{"formula": "Fe2P2O7 (iron(II) pyrophosphate)", "sg": "P2_1/c", "case": "neutral Cu interstitial defect, pure-element reservoirs, 44-atom supercell", "xc": "r²SCAN", "formation energy [eV]": 3.5}